Formula & Space group & Method & Nearest-neighbour Cr–S distance [Å] & Nearest-neighbour Ti–S distance [Å] & Nearest-neighbour Tl–S distance [Å] \\
\hline
triclinic Ti2CrTl2S6 & P-1 & r2SCAN & 2.42 & 2.42 & 3.13 \\